First-principles data

Q: What does r2SCAN+rVV10 with HSE06 band edges give for tetragonal Ta2Si (101)/monoclinic TaON (111) (remark: this method failed a lab check: a barrier's change between two metals on one substrate)?
A: The electron barrier is 0.24 eV and the hole barrier is 2.84 eV.

Task: estimate the r2SCAN with HSE06 band edges result for Ag3Os on amorphous Al2O3 (remark: a learned potential made the glass; doubtful).
Answer: hole barrier 4.222 eV

Task: estimate the r2SCAN+rVV10 result for face-centered cubic Al (100)/orthorhombic GeAsSe (001).
Answer: shortest distance across 2.45 Å and interface dipole -0.49 eV

Task: estimate the r2SCAN+rVV10 result for tetragonal HgCdTe2 (100) [zincblende (110)]/orthorhombic Ca3SiO (001).
Answer: work of separation 1.54 J/m², shortest distance across 2.49 Å and interface dipole 2.14 eV

Q: What does r2SCAN+rVV10 give for monolayer SnS2 on Pt(100) (remark: the sheet didn't stay whole)?
A: The unrelaxed work of separation is 2.276 J/m², the spacing is 1.936 Å, the work function of the contact is 5.806 eV and the change of vacuum level on adding the sheet is -0.558 eV.

Task: estimate the r2SCAN+rVV10 with HSE06 band edges result for cubic Fe (110)/cubic TiNiSn (110) (remark: this method failed a lab check: a barrier's change between two metals on one substrate).
Answer: electron barrier 0.18 eV and hole barrier 0.42 eV

Q: What does r2SCAN with HSE06 band edges give for YRh on GaSb (110) (remark: this method failed its lab check)?
A: The electron barrier is 0.19 eV and the hole barrier is 0.35 eV.

Q: What does r2SCAN+rVV10 with HSE06 band edges give for a WSeTe/PdSe2 van der Waals heterostructure (remark: this method failed a lab check: barrier for holes)?
A: The hole barrier from the lower sheet into the upper is -1.177 eV.

Task: estimate the r2SCAN with hybrid band edges result for amorphous Nb0.8Si0.2O2.4 on GaP (remark: a learned potential made the glass; this method failed its lab check).
Answer: electron barrier 0.018 eV and hole barrier 3.44 eV

Task: estimate the r2SCAN+rVV10 result for P-4m2 AlInAs2(100) [zincblende (110)] on P63/mmc BN(0001).
Answer: work of separation 0.25 J/m², shortest distance across 3.47 Å and interface dipole 0.19 eV

Task: estimate the r2SCAN with HSE06 band edges result for MgEr on SiGe(001) (remark: this method failed its lab check; 4f levels left out).
Answer: electron barrier 0.26 eV and hole barrier 0.78 eV

Task: estimate the r2SCAN+rVV10 result for cubic GaSb (110)/orthorhombic Ca2SiO4 (100).
Answer: work of separation 0.40 J/m², shortest distance across 1.95 Å and interface dipole 1.56 eV